Calculated properties

Task: estimate the optB88-vdW//rev-vdW-DF2 result for the elementary step hfac* → CF2C(O)CHC(CF3)O* + F* over Ru(0001) (hfac: hexafluoroacetylacetonate) (remark: not checked against measurements).
Answer: reaction energy at infinite separation of the adsorbed species -0.52 eV

Q: What does r2SCAN+rVV10 give for the reaction Hf(NMe2)4 → C8H23HfN4* + H* (by C-H scission; Hf(NMe2)4 = tetrakis(dimethylamido)hafnium) at a full inhibitor layer of methanethiol (bound by MeSH → CH3S* + ½ H2; 8.1 per nm²) on bare W(110) slab (1.48 nm² periodic slab model) (remark: not checked against measurements; a product has no bond to the surface, and might desorb)?
A: The reaction energy with the products still adsorbed, referenced to the separated reactants is 0.97 eV.

Task: estimate the optB88-vdW//rev-vdW-DF2 result for the reaction Hf(N(CH3)2)2(NH)* → Hf(N(CH3)2)2* + NH* on Hf/N-terminated HfN(100) (remark: this method puts whole depositions too far uphill; the program warned about an electronic state).
Answer: reaction energy at infinite separation of the adsorbed species 1.44 eV

Task: estimate the r2SCAN+rVV10//rev-vdW-DF2 result for the dissociation of adsorbed Mo(CH2CHCH2)4 into adsorbed Mo(CH2CHCH2)3(CH2CHCH) and H on Mo(110) (remark: this method puts whole depositions too far uphill).
Answer: reaction energy at infinite separation of the adsorbed species -4.67 eV